First-principles data

[MS0] monoclinic SnVS2Se2 [#10], free-standing 2D crystal, 2 monolayers (remark: doubtful: the cells may differ in a second way, such as a distortion that only some of them made, so their differences needn't come from the stated change): density of states within about 0.2 eV of the Fermi level = 0.258 states/eV per atom, spin polarisation near the Fermi level = 51.80 %, largest spin moment on one atom = 1.203 μB
[vdW-DF-C09] tetragonal InAgZr2 [#123]: density of states within about 0.2 eV of the Fermi level = 0.798 states/eV per atom, mean Fermi velocity = 3.817 10⁵ m/s
[r2SCAN meta-GGA] CeCu2Si2 [I4/mmm], (100) surface, 6.0 Å film: density of states within about 0.2 eV of the Fermi level = 1.392 states/eV per atom
[r2SCAN meta-GGA] tetragonal PtIrSc2 [#123] (remark: doubtful): density of states within about 0.2 eV of the Fermi level = 0.401 states/eV per atom
[BEEF-vdW] CuNi3Sn2Sb [Cm], (010) surface, 4.0 Å film: density of states within about 0.2 eV of the Fermi level = 0.881 states/eV per atom
[r2SCAN+rVV10] tetragonal Rh3Ru(100) [#139], t_film = 7.5 Å: density of states within about 0.2 eV of the Fermi level = 1.727 states/eV per atom
[GGA-PBEsol] trigonal Fe3CrSb4 [#164]: density of states within about 0.2 eV of the Fermi level = 0.846 states/eV per atom, spin polarisation near the Fermi level = -17.12 %, largest spin moment on one atom = 2.579 μB
[r2SCAN meta-GGA] trigonal V7Ti5(10-10) [#164], t_film = 12.9 Å: density of states within about 0.2 eV of the Fermi level = 1.559 states/eV per atom
[LDA (VWN)] orthorhombic Rh5V(010) [#65], t_film = 11.2 Å: density of states within about 0.2 eV of the Fermi level = 1.037 states/eV per atom
[TM] rhombohedral Zn3Ni2Pd2(10-11) [#166], t_film = 3.5 Å: density of states within about 0.2 eV of the Fermi level = 0.505 states/eV per atom
[r2SCAN meta-GGA] orthorhombic Zn2CuAu(100) [#59], t_film = 11.0 Å: density of states within about 0.2 eV of the Fermi level = 0.320 states/eV per atom
[rMS-RPBEl] orthorhombic In2RhBa(001) [#63], t_film = 8.0 Å: density of states within about 0.2 eV of the Fermi level = 0.583 states/eV per atom
[DFT-LDA] orthorhombic Al5GaCo6(010) [#65], t_film = 12.0 Å: density of states within about 0.2 eV of the Fermi level = 0.541 states/eV per atom
[BEEF-vdW] orthorhombic GaIrYLa(010) [#38], t_film = 4.2 Å: density of states within about 0.2 eV of the Fermi level = 1.020 states/eV per atom
[r2SCAN meta-GGA] orthorhombic Ni5Si(010) [#59], t_film = 10.9 Å: density of states within about 0.2 eV of the Fermi level = 0.828 states/eV per atom, spin polarisation near the Fermi level = -56.53 %, largest spin moment on one atom = 0.540 μB
[HSE06 hybrid DFT] cubic GaAu2Zr(110) [#225], t_film = 9.3 Å: density of states within about 0.2 eV of the Fermi level = 0.555 states/eV per atom